We ran PBEsol ΔSCF on r2SCAN geometries on a S_C-O_i pair in 4H-silicon carbide (4H polytype, charge 0, on the C site with 4 Si at 1.89 Å, atom: O with 3 Si at 1.74 to 1.77 Å, part of the defect) (remark: such values missed their lab check) and found that its O 1s BE shift referenced to the oxygen-on-carbon defect with charge +2 is -3.87 eV.